Calculations on CuPt-ordered AlGaAs2 (at 2 GPa) with MACE-MPA-0 (machine-learned potential) yield a volume of 22.9 Å³/atom.
Calculations on GaAlSbBi (Pmm2) with SevenNet-0 (machine-learned potential) yield a bulk modulus of 40 GPa.
Calculations on sulvanite copper niobium sulfide (+2% uniaxial strain along [001]) with HSEsol yield a theoretical band gap of 2.62 eV.
With vdW-DF-C09, we obtain for 21R-silicon carbide (R3m) a mean electron effective mass of 0.51 m_e. In experiments on SiC (α, P63mc), the electron mass is 0.6 m_e (averaged effective mass).
Calculations on YSc2InN4 (P2/m) (+3.6% biaxial strain in the (001) plane) with DFT (r2SCAN) yield a lattice constant a of 5.869 Å, a lattice constant b of 3.416 Å, a lattice constant c of 5.665 Å, a density of 5.469 g/cm³, a mean distance to the nearest neighbour of 2.334 Å and a shortest distance from Y to its first shell of neighbours of 2.409 Å.
With DFT (PBEsol), we obtain for Hf2SrPbO6 (Amm2) (on the lattice of BaSrHf2O6) a theoretical smallest direct gap of 3.706 eV.
Calculations on Ga3In3N4As2 (Cm) (+3% biaxial strain in the (001) plane) with DFT (PBEsol) yield a density of states within about 0.4 eV of the Fermi level of 0.086 states/eV per atom and a mean in-plane stress, positive in tension of 1.569 GPa.
With rigid-ion Morse (force field), we obtain for NiAs-type barium monoxide (P63/mmc) (-1% biaxial strain in the (0001) plane) a volume of 20.6 Å³/atom.
Calculations on LiCaAlF6 (P-31c) with DFT (LDA) (remark: doubtful: it includes the strain energy of another functional's geometry) yield a formation energy of -3.78 eV/atom.
With DFT (r2SCAN), we obtain for WMo (Cmmm) (remark: without LO-TO splitting) a highest zone-center phonon frequency of 251 cm-1.
Calculations on Pt3Pd4NiSi8 (Pm) with DFT (LDA) yield a shortest distance from Ni to its first shell of neighbours of 2.318 Å and a longest distance from Ni to its first shell of neighbours of 2.471 Å.
Calculations on MoWO4 (P-6m2) (-3% biaxial strain in the (0001) plane, other dimensions held) with PBE+D3(BJ) yield a mean distance to the nearest neighbour of 2.019 Å, a shortest distance from Mo to its first shell of neighbours of 2.013 Å and a longest distance from Mo to its first shell of neighbours of 2.013 Å.
With PBE+D3(BJ), we obtain for SiGeN2O (Cc) (remark: doubtful) a hole mass (harmonic mean over directions) of 5.517 m_e.
With MACE-MPA-0 (machine-learned potential), we obtain for MoTaN2 (Pmm2) a shear modulus (Hill average) of 158.0 GPa, a Young's modulus (Hill average) of 421.0 GPa, a Poisson's ratio (Hill average) of 0.332, a longitudinal speed of sound in a polycrystal of 7.215 km/s, a transverse speed of sound in a polycrystal of 3.617 km/s and an elastic Debye temperature of 551.9 K.
Calculations on CuLi2S2 (P-4m2) (P-4m2 order with 100% unlike pairs) with PET-OMAD-S (machine-learned potential) yield an energy relative to the P-4m2 order with 67% unlike pairs of 50.16 meV/atom.
With DFT (LDA), we obtain for ReHfS3Se (P3m1) a density of states within about 0.2 eV of the Fermi level of 0.467 states/eV per atom.
Calculations on MoNb4N5 (R-3m) with PW91 (remark: doubtful) yield a density of states within about 0.2 eV of the Fermi level of 0.498 states/eV per atom.
Calculations on Ti2CaSrO6 (I-42m) with DFT (PBE) yield a volume of 11.9 Å³/atom.
Calculations on IrMn3N (P-4m2) with MACE-MPA-0 (machine-learned potential) (remark: doubtful) yield a formation energy of -0.29 eV/atom.
With rev-vdW-DF2, we obtain for Sn2OH2 (C2/m) (-1.5% biaxial strain in the (010) plane) a lattice constant a of 8.914 Å, a lattice constant b of 7.718 Å, a lattice constant c of 4.805 Å, a density of 5.151 g/cm³, a mean distance to the nearest neighbour of 2.001 Å and a shortest distance from Sn to its first shell of neighbours of 1.924 Å.
With PBE+rVV10L, we obtain for Mn2PCl (P-6m2) a largest spin moment on one atom of 3.683 μB.
With r2SCAN+D3(BJ), we obtain for Zr3CN2 (C2/m) a density of states within about 0.4 eV of the Fermi level of 0.263 states/eV per atom.
With DFT (r2SCAN), we obtain for a sheet of NbWS4 (-1.5% biaxial strain in its plane) a work function of 6.05 eV.
Calculations on a sheet of Bi4S3Te3 (+3% uniaxial strain in its plane, at right angles to a shortest lattice vector) with DFT (PBEsol) yield a lattice constant a of 4.129 Å, a lattice constant b of 7.397 Å, a mean distance to the nearest neighbour of 2.899 Å, a height between the outermost atoms of 7.160 Å, a shortest distance from S to its first shell of neighbours of 2.735 Å and a longest distance from S to its first shell of neighbours of 3.226 Å.
With MACE-MPA-0 (machine-learned potential), we obtain for Co3Ti3Ge2Si (P-6) a bulk modulus of 181 GPa.
Calculations on SbVSe4 (P-6m2) (+2% biaxial strain in the (11-20) plane) with PBE+D3(BJ) yield a lattice constant a of 3.513 Å, a lattice constant c of 13.08 Å, a density of 5.888 g/cm³, a mean distance to the nearest neighbour of 2.655 Å, a shortest distance from V to its first shell of neighbours of 2.536 Å and a longest distance from V to its first shell of neighbours of 2.558 Å.
With DFT (PBE), we obtain for Li2SbNbS6 (R3) a volume of 20.1 Å³/atom.
Calculations on W3NbS2Se6 (Cm) (-0.8% biaxial strain in the (001) plane) with PBE+D3(BJ) yield a longest distance from S to its first shell of neighbours of 2.452 Å and a strain normal to the (001) plane of 0.299 %.
Calculations on NbZrPb2O6 (P4/mmm) (+3% uniaxial strain along [110]) with DFT (PBEsol) yield a lattice constant a of 4.120 Å, a lattice constant c of 8.148 Å, a density of 8.348 g/cm³, a mean distance to the nearest neighbour of 2.192 Å, a shortest distance from Nb to its first shell of neighbours of 1.978 Å and a longest distance from Nb to its first shell of neighbours of 2.060 Å.
With DFT (r2SCAN), we obtain for ZrTi3Si2Ge2 (Pm) a formation energy of -0.75 eV/atom.
Calculations on a nanosheet of In2SeS with DFT (LDA) (remark: doubtful) yield an electron affinity of 4.50 eV.
Calculations on TiZrSr2O6 (Pmm2) with DFT (r2SCAN) (remark: doubtful: it includes the strain energy of another functional's geometry) yield a formation energy of -3.52 eV/atom.